First-principles data

[DFT-PBEsol] LuCuCd (space group P63/mmc): formation energy = -0.2 eV per atom